Computed values

monoclinic Y6AlS5 (space group C2/m, #12) was studied in r2SCAN, where its theoretical band gap equals 0.00 eV.
monoclinic manganese hexafluorozirconate (MnZrF6) (space group C2/m, #12) was studied in HSE06, where its theoretical band gap equals 5.48 eV.
Within HSE06, monoclinic RbK2UTe4 (space group P2/m, #10) is found to have a theoretical band gap of 0.91 eV.
Within HSE06, C4H14F2N2O10P2U2 (space group P-1) is found to have a theoretical band gap of 4.48 eV.